amorphous In-Ga-Zn oxide (In:Ga:Zn = 1:4:1), In atom (with a share of the trapped electrons; neighbours O at 2.15, 2.18, 2.22 and 2.24 Å; nearest metal Zn at 2.84 Å; 1.71 Å from the defect) at an O vacancy (charge 0; the missing O was bonded to 1 In, 1 Ga and 2 Zn; nearest metals Zn at 1.7 Å, In at 1.7 Å, Zn at 1.8 Å, Ga at 2.4 Å and Ga at 3.6 Å) by r²SCAN ΔSCF (remark: not checked against measurements; a learned potential made the glass) -> core-electron binding energy shift ΔCEBE of In 3d from the In mean in the defect-free film -0.17 eV
amorphous In-Zn-O with In:Zn = 1:3, In atom (neighbours O at 2.11, 2.15 and 2.26 Å; H at 1.84 and 1.87 Å; nearest metal In at 3.18 Å; 1.74 Å from the defect) at an O vacancy holding two H (charge 0; as two H on metals; the missing O was bonded to 3 In and 1 Zn; nearest metals In at 1.7 Å, Zn at 2.3 Å, In at 2.4 Å, In at 2.7 Å and In at 3.6 Å) by r²SCAN ΔSCF (remark: not checked against measurements; a learned potential made the glass) -> core-electron binding energy shift ΔCEBE of In 3d from the In mean in the defect-free film 0.01 eV